First-principles data

formula & symmetry & case & functional & remark & result & expt. \\
\hline
Al$_5$PtAgRh & P3m1, no. 156 & - & DFT (PBEsol) & - & density of states within about 0.2 eV of the Fermi level 0.206 states/eV per atom & - \\
Pb$_2$GaFe$_5$ & I4/mmm, no. 139 & - & PET-OMat-S (machine-learned potential) & - & formation energy 0.44 eV/atom & - \\
Al$_3$Ir$_4$Fe & P4/mmm, no. 123 & - & r2SCAN+rVV10 & - & magnetic moment 0.57 μB/atom & - \\
CdLiCsF$_6$ & P-31c, no. 163 & - & PET-MAD-S 1.6 (machine-learned potential) & - & elastic constant C44 12.18 GPa; Poisson's ratio (Hill average) 0.312; longitudinal speed of sound in a polycrystal 3.187 km/s; transverse speed of sound in a polycrystal 1.666 km/s; elastic Debye temperature 210.8 K & - \\
GaY$_4$Mg$_3$ & P4/mmm, no. 123 & - & PET-OMat-S (machine-learned potential) & - & formation energy -0.24 eV/atom & - \\
Co$_3$Nb$_3$GeSi$_2$ & P-6, no. 174 & - & r2SCAN meta-GGA & - & magnetic moment 0.25 μB/atom & - \\
AlZnMg$_6$ & Cmmm, no. 65 & Cmmm ordering & MACE-MPA-0 (machine-learned potential) & - & volume 20.7 Å³/atom & - \\
Zn$_3$CaO$_4$ & Cm, no. 8 & - & r2SCAN meta-GGA & - & mean distance from the Ca site to its 4 nearest neighbours 2.179 Å & - \\
β-tungsten & - & uniaxial [111] strain of -1% & AM05 & - & calculated band gap 0.00 eV & unstrained W (β, Pm-3n): band gap 0 eV (a metal, no gap) \\
C2H2N6O4 & P21/c & - & rVV10 & doubtful & electron effective mass 7.75 m_e & - \\
Zr8Fe3Pt & C222 & - & r2SCAN meta-GGA & - & density of states within about 0.4 eV of the Fermi level 0.967 states/eV per atom & - \\
Hf$_3$SSe$_2$Te$_3$ & P3m1, no. 156 & ε$_{biax}$ = +0.8% in the (0001) plane & HSE06 hybrid DFT & - & calculated band gap 0.00 eV & - \\
nickel digermanide & C2/m, no. 12 & - & PET-OMat-S (machine-learned potential) & without LO-TO splitting & highest zone-center phonon 258 cm-1 & - \\
Cu2CoGeTe4 & I-42m & - & HSE06 hybrid DFT & not the ground state; doubtful: it includes the strain energy of another functional's geometry & formation energy -0.27 eV/atom & - \\
MgTl2CdF6 & P4/mmm & at 6 GPa & GLLB-SC & doubtful & hole mass (harmonic mean over directions) 2.152 m_e & - \\
Ge$_2$TiCl$_7$F & Cm, no. 8 & - & DFT-LDA & doubtful: it includes the strain energy of another functional's geometry & formation energy -1.49 eV/atom & - \\
Cd$_3$STe$_2$ & Imm2, no. 44 & ε$_{biax}$ = -1% in the (001) plane & HSE06 hybrid DFT & - & calculated smallest direct gap 1.119 eV & - \\
Ni$_4$Co$_3$Pt$_3$ & P3m1, no. 156 & at the lattice parameters of Fe$_3$Co$_3$Ni$_4$ & r2SCAN meta-GGA & - & density of states within about 0.2 eV of the Fermi level 1.086 states/eV per atom; spin polarisation near the Fermi level -72.30 %; largest spin moment on one atom 1.803 μB & - \\
SnNi$_6$Cr & P4/mmm, no. 123 & uniaxial [001] strain of +2% & DFT (PBEsol) & - & energy relative to the unstrained cell 2.371 meV/atom; uniaxial stress, positive in tension 3.494 GPa & - \\
Zr$_4$B$_2$SbS & P-6m2, no. 187 & - & SevenNet-l3i5 (machine-learned potential) & without LO-TO splitting & highest zone-center phonon 509 cm-1 & - \\
Ir4Co4Si3Ge & Pm & - & r2SCAN meta-GGA & - & volume 12.4 Å³/atom & - \\
In$_3$PSb$_2$ & Cm, no. 8 & at the lattice parameters of In$_3$AsSb$_2$ & mBEEF & - & density of states within about 0.2 eV of the Fermi level 0.409 states/eV per atom & - \\
Zn$_2$Fe$_3$Ho & P6/mmm, no. 191 & - & HSE06 hybrid DFT & - & calculated band gap 0.00 eV & - \\
AlIn$_4$P$_4$Sb & R3m, no. 160 & uniaxial [0001] strain of +1% & mBEEF & - & volume 26.4 Å³/atom & - \\
Sb$_3$Ga$_3$N$_5$As & P3m1, no. 156 & - & HSE06 hybrid DFT & - & density of states within about 0.4 eV of the Fermi level 0.151 states/eV per atom & - \\
Au$_3$Cr & Pm-3m, no. 221 & ε$_{biax}$ = -2% in the (001) plane & DFT (PBEsol) & - & volume 16.4 Å³/atom & - \\
Al$_4$Pt$_2$W & R-3m, no. 166 & - & MACE-MPA-0 (machine-learned potential) & - & volume 15.6 Å³/atom & - \\
FeCo$_5$ & Cmmm, no. 65 & - & OFR2 & doubtful: it includes the strain energy of another functional's geometry & formation energy 0.01 eV/atom & - \\
C13H17Cl2N5O2Pt & P-1 & - & M05-2X & - & calculated band gap 5.82 eV & - \\
Al$_3$InAsSb$_3$ & R3m, no. 160 & - & SevenNet-l3i5 (machine-learned potential) & - & formation energy -0.21 eV/atom & - \\
CdRb$_2$GeSe$_4$ & I-4, no. 82 & under +1.5% shear between [100] and [001] & HSE06 hybrid DFT & - & electron effective mass 0.31 m_e & - \\
Ga$_2$PdSc$_2$ & P4/mbm, no. 127 & - & HSE06 hybrid DFT & - & density of states within about 0.2 eV of the Fermi level 0.495 states/eV per atom; shear modulus (Hill average) 49.66 GPa; Young's modulus (Hill average) 127.9 GPa; elastic constant C11 146.5 GPa; elastic constant C12 112.5 GPa; elastic constant C13 62.96 GPa & - \\